Calculated properties

We ran PBE on Y6Ni2Cd in Immm, #71 and found that its formation energy is -0.30 eV per atom. We ran r2SCAN on ThAu2 in P6/mmm and found that its formation energy is -0.79 eV per atom.